Crystal, Space group, System, Method, Band gap by PBE0 with 29% exact exchange [eV]
Cl6Rb2Se, Fm-3m, share: 29, PBE0 with 29% exact exchange, 4.04